First-principles data

Task: estimate the GGA-PBEsol result for a neutral B interstitial in Yb4Os7Ge6 (space group Im-3m) (34-atom cell, from the pure elements).
Answer: formation enthalpy 1.0 eV

Task: estimate the r²SCAN result for a (110)-oriented Mn₂CoZn surface (space group F4̄3m) (t_film = 6.0 Å) (remark: doubtful: it includes the strain energy of another functional's geometry).
Answer: surface energy 2.1 J/m2

Task: estimate the r²SCAN result for a (112̄0)-oriented VFeSb surface (space group P6₃/mmc) (t_film = 4.3 Å) (remark: doubtful).
Answer: magnetization M 0.2 μ_B/atom

Q: What does r²SCAN give for Ba₄FeCuO₄F₄ (space group Cmmm)?
A: The enthalpy of formation is -3.0 eV/atom.

Task: estimate the GGA-PBEsol result for the (0001) surface of Ni2Se3 (space group R-3c) (13.0 Å film).
Answer: density of states N(E) averaged over approximately EF ± 0.4 eV 0.600 states/eV per atom

Task: estimate the WC result for the (001) surface of CsHg2InSe4 (space group I222) (13.8 Å film) (remark: doubtful: it includes the strain energy of another functional's geometry).
Answer: surface energy 0.1 J/m2

Q: What does BEEF-vdW give for La₄GeAs₂ (space group I4̄2d)?
A: The density of states N(E) averaged over approximately EF ± 0.4 eV is 0.862 states/eV per atom.

Task: estimate the GGA-PBEsol result for a (100)-oriented BeCdSe₂ surface (space group Pmn2₁) (t_film = 7.8 Å).
Answer: surface energy 0.3 J/m2